Simulation summary

We ran PBEsol on r2SCAN+rVV10 geometries on a substrate-free Hf0.5Zr0.5O2 film 6 cation layers thick, cut parallel to the (-111) plane of the monoclinic P21/c crystal (plane-by-plane Hf–Zr alternation, no passivation, Ga_Hf ×2 and V_O ×1 per 44 Å², dopants in the outermost cation plane) (remark: not checked against measurements) and found that its solution energy (taking up β-Ga2O3 and giving off monoclinic HfO2) is 0.460 eV per Ga and its change on doping in the vacuum-level step (face near the dopants minus far face) is 0.16 eV.